First-principles data

formula	case	method	remark	result
AlN(0001), with NH2 on three in four of the top Al atoms and NH3 on the rest, carrying the product of N-H* + Ru(dmpd)2 → N-Ru(dmpd)* + Hdmpd	reaction Ru(dmpd)* + H2 → RuH* + Hdmpd, 1.00 nm² supercell	r²SCAN+rVV10	not checked against measurements; the polar slab has an unscreened field; the precursor's own reaction is doubtful; the reference surface relaxed to a lower form; the saddle may be that of another motion	activation barrier (from the adsorbed state) 1.42 eV; transition-state energy (relative to the separated reactants) 1.35 eV
clean amorphous HfO2	reaction [C2H6N]* + Ru(EtCp)2 → EtCp* + [C2H6N]Ru(EtCp) (Ru(EtCp)2 = bis(ethylcyclopentadienyl)ruthenium) at a full inhibitor layer of (dimethylamino)trimethylsilane (bound by SiMe3(NMe2) → SiC3H9* + C2H6N*; 0.8 per nm²), 10 Pa gas pressure, 1.19 nm² cell	transition-state theory on rev-vdW-DF2//r²SCAN+rVV10	not checked against measurements; an unconfirmed saddle; one patch of a glass that a learned potential made; with estimated vibrations	Arrhenius activation energy of the reaction from the adsorbed state (250 °C) 3.62 eV; log10 of the rate constant of the reaction from the adsorbed state in s⁻¹ (250 °C) -21.0; log10 of the reaction probability per collision (250 °C) -31.4
α-cristobalite SiO2(101) with 4.9 Cl per nm²	reaction Cl* + Hf(MeCp)2Me(OMe) → OMe* + Hf(MeCp)2MeCl (Hf(MeCp)2Me(OMe) = methoxo(methyl)bis(methylcyclopentadienyl)hafnium), 1.63 nm² cell, gas at 10 Pa	transition-state theory on r²SCAN+rVV10	this method missed its lab check on sticking probabilities; a higher saddle may lie on the way; an unconfirmed saddle; from a constrained structure, not a true saddle	log10 of the net rate per site in s⁻¹, ignoring competing reactions (150 °C) -8.3; log10 of the net rate per site in s⁻¹, ignoring competing reactions (250 °C) -7.6; log10 of the net rate per site in s⁻¹, ignoring competing reactions (350 °C) -7.0; log10 of the net rate per site in s⁻¹, ignoring competing reactions (450 °C) -6.6
bare TiN(100) surface	reaction LaCp3 → La(C5H5)2* + C5H5* (LaCp3 = tris(cyclopentadienyl)lanthanum) at a full inhibitor layer of aniline (bound by aniline → C6H6N* + ½ H2; 4.5 per nm²), 10 Pa gas pressure, 1.78 nm² cell	transition-state theory on optB88-vdW//r²SCAN+rVV10	not checked against measurements; a surface atom is drawn up, over an unknown barrier; from a constrained structure, not a true saddle; its electronic state is in doubt; the final products' energy is unknown; with estimated vibrations	log10 of the net rate per site in s⁻¹, ignoring competing reactions (150 °C) -83.4; log10 of the net rate per site in s⁻¹, ignoring competing reactions (250 °C) -67.7; log10 of the net rate per site in s⁻¹, ignoring competing reactions (350 °C) -57.0
Ir (111), bare	reaction MoO2Cl2 → MoO2Cl* + Cl* at a full inhibitor layer of (dimethylamino)trimethylsilane (bound by SiMe3(NMe2) → SiC5H14N* + ½ H2; 1.9 per nm²), 1.59 nm² supercell	optB88-vdW//r²SCAN+rVV10	not checked against measurements; the inhibitors move aside, over an unknown barrier	reaction energy (from the separated reactants to the adsorbed products) -1.18 eV
amorphous Si3N4 with surface densities of 4.3 NH2 and 4.3 NH per nm²	reaction [C9H21NO3Si]H* + Hf(NMe2)4 → [C9H21NO3Si]Hf(NMe2)3* + HNMe2 (Hf(NMe2)4 = tetrakis(dimethylamido)hafnium) at a full inhibitor layer of (3-aminopropyl)triethoxysilane (bound by APTES → SiC9H22NO3* + H*; 1.7 per nm²), 1.16 nm² supercell	r²SCAN+rVV10	an unconfirmed saddle; one patch of a glass that a learned potential made; the reference layer relaxed to a lower form; the slab has a lower form	Bader charge of the reacting H atom at the transition state 0.46 e; Bader charge of the reacting Hf atom at the transition state 2.49 e
ruthenium native-oxide model, a disordered RuO2 layer on Ru(0001) with an OH density of 3.8 per nm², against amorphous SiO2 with an OH density of 4.1 per nm²	initial uptake of dicarbonyl(cyclopentadienyl)(ethyl)ruthenium with no inhibitor, partial pressure of the precursor: 10 Pa	transition-state theory on rev-vdW-DF2//r²SCAN+rVV10 (no better than guessing on published processes)	this method missed its lab check on sticking probabilities; first steps on ideal surfaces, not a film's selectivity; one patch of a glass that a learned potential made; the limits are for a further step that takes 1 s or no time; the slab has a lower form; this approach missed its lab check on selectivity; uptake on SiO2 is rough	lower limit of log10 of the uptake rate on oxidised Ru over that on SiO2 (150 °C) 3.2; lower limit of log10 of the uptake rate on oxidised Ru over that on SiO2 (250 °C) 0.0; lower limit of log10 of the uptake rate on oxidised Ru over that on SiO2 (350 °C) -2.1; upper limit of log10 of the uptake rate on oxidised Ru over that on SiO2 (150 °C) 4.4; upper limit of log10 of the uptake rate on oxidised Ru over that on SiO2 (250 °C) 3.6; upper limit of log10 of the uptake rate on oxidised Ru over that on SiO2 (350 °C) 3.0
Cu (111), bare	reaction [C12H28NSi]* + HfCl4 → Cl* + [C12H28NSi]HfCl3* at a full inhibitor layer of (dimethylamino)dimethyl(octyl)silane (bound by SiMe2(nOct)(NMe2) → SiC12H28N* + ½ H2; 1.3 per nm²), 10 Pa gas pressure, 1.48 nm² cell	transition-state theory on optB88-vdW//r²SCAN+rVV10	not checked against measurements; with estimated vibrations	log10 of the rate constant of the reaction from the adsorbed state in s⁻¹ (250 °C) 2.0
wurtzite CoO(0001) with 5.7 bridging OH per nm² (a model of cobalt's native oxide)	reaction O-H* + MoO2Cl2 → O-MoO2Cl* + HCl at a full inhibitor layer of 3-hexyne (bound by hexyne + H* → C6H11*; 2.8 per nm²), less one molecule per cell,, 1.40 nm² cell	r²SCAN+rVV10	not checked against measurements	transition-state energy (relative to the separated reactants) -1.48 eV; activation barrier (from the adsorbed state) 0.73 eV; shift of the transition-state energy by the inhibitor (inhibited less uninhibited surface, each at its best site) 0.16 eV
Si(100)-(2×1), with one H on each dimer atom, carrying the product of RuO4 → RuO3* + O* (with further changes of bonds, opening one of the surface's Si-Si bonds, with one of its O inserted into a bond of the surface)	reaction RuO(μ-O)2* + H2 → RuH(OH)(μ-O)2*, 10 Pa gas pressure, 1.18 nm² cell	transition-state theory on rev-vdW-DF2//r²SCAN+rVV10	not checked against measurements; its electronic state is in doubt; the precursor's own reaction is doubtful; the reference surface relaxed to a lower form; the surface rearranged as it relaxed	Arrhenius activation energy of the reaction from the adsorbed state (250 °C) 0.21 eV; log10 of the forward rate per site in s⁻¹, ignoring the reverse reaction (250 °C) 2.0
O-MoOF3*-bearing amorphous Al2O3 surface with 7.2 OH per nm², made by O-H* + MoOF4 → O-MoOF3* + HF	H2 adsorbed, 1.11 nm² supercell	transition-state theory on r²SCAN+rVV10	not checked against measurements; one patch of a glass that a learned potential made; the slab has a lower form	log10 of the rate constant of molecular desorption in s⁻¹ (350 °C) 13.1; log10 of the rate constant of molecular desorption in s⁻¹ (450 °C) 13.1
H-terminated Ge(100)-(2×1), one H per surface dimer atom	reaction Ge-H* + MoO2Cl2 → Ge-MoO2Cl* + HCl, 1.28 nm² supercell	HSE06-D3(BJ)//r²SCAN+rVV10	r2SCAN+rVV10 missed its lab check on barriers	activation barrier (from the adsorbed state) 1.07 eV; transition-state energy (relative to the separated reactants) 0.39 eV